Ti$_{4}$Nb$_{2}$N$_{7}$ (space group P$\bar{3}$m1); r²SCAN; bulk modulus B: 298 GPa